DFT results

Calculations on an O atom (bonded to 1 In and 3 Zn; 3.06 Å from the defect) at an O vacancy holding one H (charge +1; as H on metal; the missing O was bonded to 4 Zn; nearest metals Zn at 2.0 Å, Zn at 2.0 Å, Zn at 2.0 Å, Zn at 3.0 Å and Zn at 3.4 Å) in amorphous phase of In-Ga-Zn-O with 1:1:4 cation stoichiometry with HSE06 on r2SCAN geometries (remark: such values missed their lab check; a learned potential made the glass) yield a NQCC C_Q for ¹⁷O of 4.69 MHz.
Calculations on an O atom (bonded to 2 Ga and 1 Zn at 1.81 to 2.00 Å) in amorphous phase of In-Ga-Zn-O with 1:4:1 cation stoichiometry (sample 2, generated by quenching, no defect introduced) with r2SCAN (remark: such values missed their lab check; a learned potential made the glass) yield a NQCC C_Q for ¹⁷O of 4.72 MHz and an asymmetry parameter η of the electric field gradient tensor of 0.72.
Calculations on an O atom (bonded to 3 In and 1 Zn at 1.94 to 2.21 Å) in In-Zn-O in the amorphous phase (In:Zn at. ratio 1:1) (sample 4, generated by quenching, no defect introduced) with HSE06 on r2SCAN geometries (remark: such values missed their lab check; a learned potential made the glass) yield a NQCC C_Q for ¹⁷O of -2.42 MHz.
Calculations on an O atom (bonded to 1 In, 1 Ga and 1 Zn at 1.84 to 2.15 Å) in amorphous phase of In-Ga-Zn-O with 5:1:6 cation stoichiometry (sample 1, generated by quenching, no defect introduced) with HSE06 on r2SCAN geometries (remark: such values missed their lab check; a learned potential made the glass) yield a NQCC C_Q for ¹⁷O of 5.34 MHz.
With r2SCAN with semicore states, we obtain for an O atom (bonded to 1 In, 2 Ga and 1 Zn at 1.85 to 2.15 Å) in amorphous In-Ga-Zn oxide (In:Ga:Zn = 2:3:1) (defect-free, quenched sample 1) (remark: such values missed their lab check; a learned potential made the glass) a NQCC C_Q for ¹⁷O of 2.75 MHz.
With r2SCAN, we obtain for an O atom (bonded to 2 In, 1 Ga and 1 Zn; 3.48 Å from the defect) at interstitial H (charge -1; as H on metal; nearest metals Ga at 1.6 Å, In at 1.9 Å, Ga at 2.7 Å, Zn at 3.1 Å and Ga at 3.2 Å) in amorphous phase of In-Ga-Zn-O with 2:2:1 cation stoichiometry (remark: such values missed their lab check; a learned potential made the glass; usually not the lowest form at this charge) a NQCC C_Q for ¹⁷O of 4.40 MHz and an asymmetry parameter η of the electric field gradient tensor of 0.70.
With HSE06 on r2SCAN geometries, we obtain for an O atom (bonded to 1 In and 2 Ga; 3.84 Å from the defect) at an O vacancy holding one H (charge +1; as H on metal; the missing O was bonded to 1 In and 3 Zn; nearest metals Zn at 1.9 Å, Zn at 1.9 Å, Zn at 2.3 Å, In at 2.4 Å and Ga at 3.6 Å) in non-crystalline InGaZnO4 formed by cooling at 270 kelvin per picosecond (remark: such values missed their lab check; a learned potential made the glass) a NQCC C_Q for ¹⁷O of 5.45 MHz.
Calculations on an O atom (bonded to 3 In and 1 Zn; 2.83 Å from the defect) at an O vacancy (charge +2; the missing O was bonded to 2 In and 1 Zn; nearest metals In at 2.1 Å, Zn at 2.2 Å, In at 2.6 Å, In at 3.3 Å and In at 3.4 Å) in amorphous In-Ga-Zn oxide (In:Ga:Zn = 10:1:1) with HSE06 on r2SCAN geometries (remark: such values missed their lab check; a learned potential made the glass) yield a NQCC C_Q for ¹⁷O of 1.67 MHz.
Calculations on an O atom (bonded to 2 In and 2 Zn; 3.56 Å from the defect) at interstitial H (charge -1; as a hydroxyl; nearest metals Zn at 2.2 Å, Zn at 2.3 Å, Zn at 2.4 Å, Zn at 2.6 Å and In at 2.8 Å) in In-Zn-O in the amorphous phase (In:Zn at. ratio 1:3) with r2SCAN (remark: such values missed their lab check; a learned potential made the glass; it may ionize in a larger cell; metals trap two of the electrons, and in HSE06 such forms are almost never as stable as charge +1) yield a NQCC C_Q for ¹⁷O of 2.39 MHz and an asymmetry parameter η of the electric field gradient tensor of 0.34.
Calculations on an O atom (bonded to 4 In at 2.14 to 2.23 Å) in amorphous In2O3 (sample 4, generated by quenching, no defect introduced) with r2SCAN (remark: such values missed their lab check; a learned potential made the glass) yield a NQCC C_Q for ¹⁷O of -1.65 MHz and an asymmetry parameter η of the electric field gradient tensor of 0.55.
Calculations on an O atom (bonded to 3 Ga at 1.86 to 1.93 Å) in In-Ga-O in the amorphous phase (In:Ga at. ratio 1:2) (sample 2, generated by quenching, no defect introduced) with r2SCAN (remark: such values missed their lab check; a learned potential made the glass) yield a NQCC C_Q for ¹⁷O of 5.46 MHz and an asymmetry parameter η of the electric field gradient tensor of 0.47.
Calculations on an O atom (bonded to 3 Ga; 3.95 Å from the defect) at an O vacancy (charge 0; the missing O was bonded to 2 Ga and 2 Zn; nearest metals Zn at 1.6 Å, Ga at 1.6 Å, Zn at 2.2 Å, Ga at 2.3 Å and Ga at 3.2 Å) in Ga-Zn-O in the amorphous phase (Ga:Zn at. ratio 5:1) with r2SCAN (remark: such values missed their lab check; a learned potential made the glass; the sign means little, as η is near 1) yield a NQCC C_Q for ¹⁷O of 4.05 MHz and an asymmetry parameter η of the electric field gradient tensor of 0.90.